DFT results

[r2SCAN meta-GGA] intermetallic Pd₁₂Cu₃Al (P4/mmm): unscreened plasma energy of free electrons = 5.46 eV, least unscreened plasma energy over polarisations = 5.36 eV, plasmonic quality −ε1/ε2 at 633 nm = 0.70, sunlight absorbed by an opaque piece = 28 %, daylight through a 10 nm film = 24 %, width of hyperbolic range = 0.00 eV
[r2SCAN meta-GGA] yttrium platinum oxide (YPt₃O₆) (Cmmm): unscreened plasma energy of free electrons = 2.14 eV, least unscreened plasma energy over polarisations = 0.95 eV, lowest plasmon = 0.91 eV, width of clear window above plasmon = 0.02 eV, sunlight absorbed by an opaque piece = 69 %, daylight through a 10 nm film = 52 %
[r2SCAN meta-GGA] A15 Zr3Au (Pm-3n): unscreened plasma energy of free electrons = 3.74 eV, lowest plasmon = 15.71 eV, plasmonic quality −ε1/ε2 at 633 nm = 0.64, sunlight absorbed by an opaque piece = 33 %, daylight through a 10 nm film = 20 %, mean interband ε2 from 800 to 2500 nm = 50
[r2SCAN meta-GGA] LaTi4N6 (Cmcm): unscreened plasma energy of free electrons = 2.50 eV, least unscreened plasma energy over polarisations = 1.40 eV, lowest plasmon = 12.64 eV, sunlight absorbed by an opaque piece = 64 %, daylight through a 10 nm film = 47 %, width of hyperbolic range = 0.34 eV